First-principles data

At the r2SCAN+U level, rhombohedral CsLi2FeF6 (R-3m, #166) shows a calculated band gap of 4.16 eV.